Crystal, Symmetry, System, Functional, Result
ordered ZnS0.75Se0.25, "Cm, no. 8", -, B1WC, calculated Eg 2.67 eV
Ta3TiC4, R-3m, "(11-20) surface, 7.8 Å film", HSE06 hybrid DFT, density of states N(E) averaged over approximately EF ± 0.2 eV 0.245 states/eV per atom
BiI2Br, "P1, no. 1", -, r2SCAN+D3(BJ), bulk modulus B 10 GPa
InCdRbI5Br, "P1, no. 1", -, HSE06 hybrid DFT, "E_mix (ref. RbCdInBr6 and RbCdInI6, both P312) 0.108 meV/atom"
Pd5Ti3, "P4/mmm, no. 123", "Cd incorporated on the Pd sublattice (next to 2 Pd and 8 Ti), on 1 of 20 sublattice sites", r2SCAN meta-GGA, density of states N(E) averaged over approximately EF ± 0.4 eV 0.683 states/eV per atom
Al5NiTi, "P4/mmm, no. 123", -, r2SCAN meta-GGA, density of states N(E) averaged over approximately EF ± 0.4 eV 0.433 states/eV per atom
Rb5Hg19, I4/m, "neutral Rb vacancy (16-fold site), 24-atom cell", vdW-DF-C09, density of states N(E) averaged over approximately EF ± 0.4 eV 0.310 states/eV per atom
Zr3Ag5, -, "(110) film, about 7 Å thick", optB88-vdW, work function φ 3.94 eV
In2Sb2Te5S, "Cm, no. 8", -, r2SCAN+D3(BJ)-ATM, "density of states N(E) averaged over approximately EF ± 0.4 eV 0.133 states/eV per atom; E_mix (ref. InSbS3 and InSbTe3, both P3m1) 7.199 meV/atom"
K2YBiS4, P2/m, "neutral Y vacancy, 32-atom cell, from the pure elements", DFT (PBEsol), E_form 9.57 eV
RhLaP, "I41md, no. 109", "Cl incorporated on the P sublattice, on 1 of 10 sublattice sites", SevenNet-0 (machine-learned potential), ΔE_sub 0.90 eV
NbTa2Hf9O3, "P-3m1, no. 164", -, DFT (PBEsol), ΔEf -1.07 eV per atom